Simulation summary

When the reaction H2* + F* → HF* + H* on Ru(0001) is calculated with harmonic transition-state theory on optB88-vdW//rev-vdW-DF2 (remark: the same calculation in rev-vdW-DF2 missed its lab check on barriers), the log10 of the forward rate coefficient in s⁻¹ per surface site at 200 °C, for unit coverages of the reactants is 8.0, the log10 of the forward rate coefficient in s⁻¹ per surface site at 300 °C, for unit coverages of the reactants is 8.8, the log10 of the forward rate coefficient in s⁻¹ per surface site at 400 °C, for unit coverages of the reactants is 9.3 and the 300 °C reverse rate constant per site at unit coverages, log10(k/s⁻¹) is 9.7.
We ran harmonic transition-state theory on r2SCAN+rVV10//rev-vdW-DF2 on CH3NH(ads) → CH3N(ads) + H(ads) on Si-terminated TaSi2(10-12) (remark: the same calculation in rev-vdW-DF2 missed its lab check on barriers) and found that its lg(k_fwd/s⁻¹) at 200 °C is 1.0, its lg(k_fwd/s⁻¹) at 300 °C is 3.2, its lg(k_fwd/s⁻¹) at 400 °C is 4.8 and its 300 °C reverse rate constant per site at unit coverages, log10(k/s⁻¹) is 0.6.